First-principles data

r2SCAN on HSE06 geometries predicts that the S_Si-S_Si complex in Si (charge +1, spin 1/2, about D3d symmetry, nucleus: Si with 4 Si at 2.35 to 2.36 Å, 4.47 Å from the atom with the most spin, mean of 6 alike) (remark: probably depends on the cell's size; sensitive to the k-mesh; rough, as it's sensitive to the k-mesh; the isotropic part lacks core polarization) has an isotropic hyperfine constant a(²⁹Si) of -8.88 MHz and a ²⁹Si dipolar hyperfine coupling T (A∥ = a_iso + 2T) of 0.06 MHz.

r2SCAN on HSE06 geometries gives the C_Si-N_C complex in β-SiC (3C polytype, charge 0, spin 1/2, about C3v symmetry, nucleus: Si with 4 C at 1.87 to 1.91 Å, 2.66 Å from the atom with the most spin, mean of 3 alike) (remark: the isotropic part lacks core polarization) an isotropic hyperfine constant a(²⁹Si) of -45.9 MHz and a ²⁹Si dipolar hyperfine coupling T (A∥ = a_iso + 2T) of -2.94 MHz.

PBEsol on HSE06 geometries gives the F_O-Ti_Hf complex in hafnon (HfSiO4) (charge 0, spin 1/2, about Cs symmetry, nucleus: Si with 4 O at 1.62 to 1.63 Å, 3.45 Å from the atom with the most spin) (remark: the isotropic part lacks core polarization) an isotropic hyperfine constant a(²⁹Si) of -8.52 MHz and a ²⁹Si dipolar hyperfine coupling T (A∥ = a_iso + 2T) of -0.72 MHz.

HSE06 gives the Al_Si-Al_Si complex in beta-Si3N4 (charge -1, spin 1/2, about Cs symmetry, nucleus: Si with 4 N at 1.72 to 1.73 Å, 1.73 Å from the atom with the most spin) (remark: the isotropic part lacks core polarization) an isotropic hyperfine constant a(²⁹Si) of 30.1 MHz and a ²⁹Si dipolar hyperfine coupling T (A∥ = a_iso + 2T) of 0.38 MHz.

HSE06 predicts that the Hf_Si-Zr_Si complex in α-quartz SiO2 (space group P3221) (charge -1, spin 1/2, about C1 symmetry, nucleus: Si with 4 O at 1.58 to 1.63 Å, 5.16 Å from the atom with the most spin) (remark: a lower, rearranged state exists; the isotropic part lacks core polarization) has an isotropic hyperfine constant a(²⁹Si) of -10.6 MHz and a ²⁹Si dipolar hyperfine coupling T (A∥ = a_iso + 2T) of -0.73 MHz.

DD-PBE0 on HSE06 geometries gives the Al_Si-Al_Si complex in zircon-type ZrSiO4 (charge -1, spin 1/2, about Cs symmetry, nucleus: Si with 4 O at 1.62 to 1.63 Å, 3.55 Å from the atom with the most spin, mean of 2 alike) (remark: this charge is never the stable one; the isotropic part lacks core polarization) an isotropic hyperfine constant a(²⁹Si) of 1.02 MHz and a ²⁹Si dipolar hyperfine coupling T (A∥ = a_iso + 2T) of -0.31 MHz.

HSE06 predicts that Cr_Si in sinoite (Si2N2O) (charge -2, spin 2, about C1 symmetry, nucleus: Si with 1 O at 1.65 Å and 3 N at 1.65 to 1.76 Å, 3.22 Å from the atom with the most spin) (remark: the isotropic part lacks core polarization) has an isotropic hyperfine constant a(²⁹Si) of -6.20 MHz and a ²⁹Si dipolar hyperfine coupling T (A∥ = a_iso + 2T) of -0.54 MHz.